Computed values

We ran r2SCAN ΔSCF on r2SCAN+rVV10 geometries on a surface Si atom (bonded to 3 Ge, and to Ti of the adsorbate; 0.1 Å above the adsorbate-free surface's top heavy atom) beside the adsorbed product of the step Si-H* + Ti(OiPr)4 → Si-Ti(OiPr)3* + iPrOH on H/Si₀.₅Ge₀.₅(100)-(2×1) with two H per dimer, one on each atom (coverage = 0.82/nm2) (remark: its lab check passed, but had no case like this; one random arrangement of the alloy; the product may have lower forms) and found that its Si 2p3/2 core ionization energy (relative to the vacuum level of the surface with no adsorbate, calibrated using one experimental peak) is 103.59 eV, its ΔEB(Si 2p3/2) relative to the substrate line is -0.36 eV, its Si 2p3/2 CLS in the initial-state approximation, relative to the substrate peak is -0.36 eV and its final-state term of ΔEB(Si 2p3/2) relative to the substrate peak is 0.00 eV.
We ran r2SCAN ΔSCF on r2SCAN+rVV10 geometries on a surface Si atom (bonded to 3 N, and to N of the adsorbate; 0.4 Å above the adsorbate-free surface's top heavy atom) beside reacted aniline (split into C6H6N (on Si) and H (on N)) on bare (10-10) β-Si₃N₄ (coverage = 0.76/nm2) (remark: its lab check passed, but had no case like this; other products may be lower) and found that its Si 2p3/2 core ionization energy (relative to the vacuum level of the surface with no adsorbate, calibrated using one experimental peak) is 107.70 eV, its ΔEB(Si 2p3/2) relative to the substrate line is 0.31 eV, its Si 2p3/2 CLS in the initial-state approximation, relative to the substrate peak is 0.20 eV and its final-state term of ΔEB(Si 2p3/2) relative to the substrate peak is 0.11 eV.